α-cristobalite SiO2(101) slab bearing 4.9 single silanols (≡Si-OH) per square nanometer of surface, band of the O-H stretch of weakly hydrogen-bonded OH bonded to Si (2 modes per cell) at the reacting site after the step In-O-H* + HfCl4 → In-O-HfCl3* + HCl (earlier: InMe3 binds at O-H and loses Me as CH4, then H2O replaces the grafted group's Me with OH, releasing CH4 (twice)), simulation cell of 1.6 nm² | DFT (PBEsol) (remark: another conformer than in r2SCAN+rVV10; the product may have lower forms) | mean length of the bonds involved in the stretch: 0.983 Å